Calculated properties

crystal, case, theory, remark, result
hydroxylated anatase TiO2(001) carrying 4.7 singly coordinated OH per nm², "etch step *Ti + *OH + HCl(g) → *Ti-Cl + H2O(g) (HCl turning OH into H2O), 1.28 nm^2 surface supercell", RPBE//r²SCAN+rVV10, not checked against measurements; a better way to the gas may need less, energy change on desorption of the gaseous product 1.18 eV
β-Si3N4(0001) with 6.0 NH2 and 6.0 NH per nm², "reaction N-H* + Sn(iPr)(NMe2)3 → N-Sn(iPr)(NMe2)2* + HNMe2 (first ligand exchange), 1.50 nm² cell", RPBE//r²SCAN+rVV10, not checked against measurements; includes a rearrangement after desorption, energy required to desorb the gaseous product -1.58 eV
RuAl(110) surface carrying 1.0 Cl atoms per nm² on its terrace, "etch step *RuCl2 + *Cl → RuCl3(g) (the Ru is an adatom, and takes Cl from the terrace), 1.00 nm^2 surface supercell", r²SCAN+rVV10, not checked against measurements; its electronic state is in doubt; r2SCAN+rVV10's magnetism here may be an artefact; the open-shell product is less sure, energy change on desorption of the gaseous product 4.78 eV
Si(100)-(2×1):Br with one Br on each dimer atom, "etch step (*Si)2SiBr2 → the surface without it + SiBr2(g) (SiBr2 leaving; once the site has reacted with 1 Br2), 1.18 nm^2 surface supercell", RPBE//r²SCAN+rVV10, r2SCAN+rVV10 missed its lab check on desorption; includes the strain of a crowded layer; one ligand starts as a bridge to another atom; other bonds change too, energy change on desorption of the gaseous product -0.20 eV
α-cristobalite SiO2(101) with a surface Cl concentration of 4.9 × 10¹⁴ atoms/cm², "etch step (*O)2SiCl2 + HCl(g) + H2O(g) → (*O)SiCl3 + *OH + H2O(g) (HCl breaking the Si-O back bond, with H2O as the proton's relay; once the site has reacted with 1 HCl), supercell cross-section 1.63 nm²", HSE06-D3(BJ)//r²SCAN+rVV10, not checked against measurements; a better way to the gas may need less, E_des of the gaseous product 0.52 eV
otherwise adsorbate-free InSb(110) surface, "reaction C2H5* → H* + C2H4(g) (β-hydride elimination; the group's β H atom goes to a surface Sb atom that is three or more bonds from its site) at two bonded surface atoms (In-C2H5 and bare Sb), periodic surface cell, 1.80 nm²", r²SCAN+rVV10, not checked against measurements, ΔE_des of the gaseous product 0.21 eV
"hydroxylated HfO2(-111) of the monoclinic phase, with 2.3 terminal and 2.3 bridging OH groups per nm²", "reaction O-H* + SiH(NMe2)3 → O-SiH(NMe2)2* + HNMe2 (first ligand exchange), slab area 1.31 nm² per cell", RPBE//r²SCAN+rVV10, not checked against measurements; includes a rearrangement after desorption; other bonds change too; the by-product is still bonded, energy required to desorb the gaseous product -1.59 eV
"α-Al2O3(0001) after chlorination, with 5.1 terminal Cl/nm² and 5.1 bridging OH/nm²", "reaction O-H* + HfCl4 → O-HfCl3* + HCl (first ligand exchange), slab area 1.37 nm² per cell", RPBE//r²SCAN+rVV10, not checked against measurements; includes a rearrangement after desorption, energy required to desorb the gaseous product -1.05 eV
(0001) face of 4H-SiC with one hydrogen atom bonded to every surface silicon atom, "etch step (*C)3Si• + ClF3(g) → (*C)3SiF + ClF2(g) (the dangling bond taking F from ClF3), supercell cross-section 0.98 nm²", HSE06-D3(BJ)//r²SCAN+rVV10 with a CCSD(T) cluster correction, "not checked against measurements; a state is metallic, and so sensitive to the k-mesh; a structure isn't fully relaxed; its electronic state is in doubt; on the hexagonally stacked one of this polytype's two terraces", E_des of the gaseous product 0.07 eV
GaN(0001) surface with OH on three out of every four top Ga atoms and H2O on the fourth, "reaction O-H* + Ti(NMe2)4 → O-Ti(NMe2)3* + HNMe2 (first ligand exchange), periodic surface cell, 1.05 nm²", r²SCAN+rVV10, not checked against measurements; includes a rearrangement after desorption; other bonds change too; the polar slab has an unscreened field, ΔE_des of the gaseous product -1.04 eV
"bixbyite-structure Y2O3(111) after fluorination, 9.3 F·nm⁻²", "etch step *YF3 + *O + HF(g) + H2O(g) → *YF3-F + *O-H + H2O(g) (HF splitting its H-F bond over YF3 and O, with H2O as the proton's relay), supercell cross-section 1.94 nm²", RPBE//r²SCAN+rVV10, "not checked against measurements; a better way to the gas may need less; the surface has many forms, and lower ones may exist", E_des of the gaseous product 0.19 eV